Computed values

At the r²SCAN level, orthorhombic LiYO2 (Pnma) shows a stabilisation energy of the self-trapped hole relative to the delocalised hole of 0.53 eV and a hole polaron level depth (ε_pol − E_VBM) of 1.63 eV.
According to r²SCAN, beta-SrBr2 (Fm-3m) has a stabilisation energy of the self-trapped hole relative to the delocalised hole of 0.70 eV, a hole polaron level depth (ε_pol − E_VBM) of 2.34 eV and a hole hopping activation energy E_a of 0.12 eV.
At the r2SCAN+rVV10 level, Hf(HPO3)2 (P-3m1) shows a stabilisation energy of the self-trapped hole relative to the delocalised hole of 0.48 eV and a hole polaron level depth (ε_pol − E_VBM) of 1.71 eV.
At the r2SCAN+rVV10 level, tetragonal BaBr2·2H2O (P4/nmm) shows a stabilisation energy of the self-trapped hole relative to the delocalised hole of 0.68 eV and a hole polaron level depth (ε_pol − E_VBM) of 2.01 eV.